PdCu₂Au (No. 59)
functional: r2SCAN
average volume per atom: 13.8 Å3/atom

MgPt₂P (No. 62)
functional: r2SCAN
average volume per atom: 15.7 Å3/atom